Crystal; Case; Theory; S = 0 state energy relative to S = 1 [kJ/mol]
gaseous Ti(C12H21Si)2 (C12H21Si has SMILES Cc1c(C)c([Si](C)(C)C)[c-](C)c1C); from the crystal with space group Cmce, 2 formula units per primitive cell; r²SCAN on an unrelaxed geometry taken from a crystal; 69